Calculated properties

ScAuAl [P-62c, #190], under biaxial strain of +1.6% in the (10-10) plane by hybrid DFT (HSE06) (remark: doubtful: the k-mesh, or the interpolation on it, may be too coarse) => strain energy 5.365 meV atom⁻¹
platinum pernitride [Pa-3, #205], under biaxial strain of -0.5% in the (111) plane by PET-MAD-S 1.6 (machine-learned potential) => strain energy 0.704 meV atom⁻¹, average in-plane normal stress (+ tensile, − compressive) -2.438 GPa
TiBi2FeO6 [R-3, #148], +3% biaxial strain in (0001), no Poisson relaxation by PET-OMat-S (machine-learned potential) => strain energy 17.92 meV atom⁻¹, average in-plane normal stress (+ tensile, − compressive) 6.776 GPa
FeRu3Al12 [Amm2, #38], under biaxial strain of -1.5% in the (001) plane by SG4 => strain energy 5.727 meV atom⁻¹, average in-plane normal stress (+ tensile, − compressive) -3.710 GPa
Cs3RbSn4Bi4 [Cm], -4.5% uniaxial strain along [001], other dimensions held by PET-OMat-S (machine-learned potential) => strain energy 7.475 meV atom⁻¹, σ (uniaxial, tension positive) -1.274 GPa
HfFeAl5 [P4/mmm, #123], under biaxial strain of -2.4% in the (110) plane by DFT (PBEsol) => strain energy 14.43 meV atom⁻¹, average in-plane normal stress (+ tensile, − compressive) -6.089 GPa
Bi3SbS3 [P2_1/m, #11], under biaxial strain of +1% in the (100) plane by PET-MAD-S 1.6 (machine-learned potential) => strain energy 0.822 meV atom⁻¹, average in-plane normal stress (+ tensile, − compressive) 0.350 GPa
Ga2Al2NP3 [P3m1, #156], +3% uniaxial strain parallel to [0001] by DFT (PBEsol) => strain energy 8.865 meV atom⁻¹, σ (uniaxial, tension positive) 5.423 GPa
BaCa2Sn [Cmcm], +1.6% biaxial strain in the (001) plane, other dimensions held by HISS => strain energy 3.726 meV atom⁻¹, average in-plane normal stress (+ tensile, − compressive) 0.873 GPa
WTiO4 [I4_1md, #109], under biaxial strain of +1.6% in the (001) plane by DFT (r2SCAN) => strain energy 6.291 meV atom⁻¹, average in-plane normal stress (+ tensile, − compressive) 5.825 GPa
LaH2Br [R-3m], +0.75% shear strain between [11-20] and [0001] by PET-OMat-S+D3(BJ) (machine-learned potential) => strain energy 0.039 meV atom⁻¹, τ_shear 0.086 GPa
α-ferric oxide, strained +3.38% in shear between [11-20] and [0001] by rigid-ion Morse (force field) => strain energy 4.114 meV atom⁻¹, τ_shear 4.104 GPa
SnMg2F6 [P-62m, #189], +1% uniaxial strain parallel to [0001] by PET-OMat-S (machine-learned potential) => strain energy 0.345 meV atom⁻¹, σ (uniaxial, tension positive) 0.782 GPa
silica [P2_12_12_1, #19], under biaxial strain of -1% in the (001) plane by MACE-MPA-0 (machine-learned potential) => strain energy 0.456 meV atom⁻¹, average in-plane normal stress (+ tensile, − compressive) -0.473 GPa
BaCuBiS3 [P21/m], +1.5% uniaxial strain along [010] by DFT (r2SCAN) => strain energy 1.381 meV atom⁻¹, σ (uniaxial, tension positive) 1.218 GPa
Ta4VMn5 [P4/mmm, #123], under biaxial strain of +1% in the (001) plane by PET-OMat-S (machine-learned potential) => strain energy 4.041 meV atom⁻¹, average in-plane normal stress (+ tensile, − compressive) 4.604 GPa